Calculated properties

crystal, symmetry, theory, wavelength of the reflectance dip [nm], reflectance at the dip [%]
BaSr2Au4, Immm, r2SCAN meta-GGA, 580, 41